Computed values

cubic NaBaPbNbO₆ [F4̄3m] / hybrid DFT (HSE06) / theoretical smallest direct gap 3.211 eV
tetragonal Sr₃Ru₂O₇ / AM05 / density of states within about 0.4 eV of the Fermi level 0.559 states/eV per atom / spin polarisation near the Fermi level -9.83 % / largest spin moment on one atom 0.951 μB
L21 MnFe₂Si / DFT (r2SCAN) / density of states within about 0.2 eV of the Fermi level 0.964 states/eV per atom / mean Fermi velocity 2.945 10⁵ m/s / spin polarisation near the Fermi level -33.51 % / largest spin moment on one atom 2.538 μB
triclinic ordered AgInS₁.₅Te₀.₂₅Se₀.₂₅ [P1], on the lattice of Ag4Tl4S6TeSe / DFT (r2SCAN) / mean distance to the nearest neighbour 2.559 Å / mean distance from the In site to its 4 nearest neighbours 2.567 Å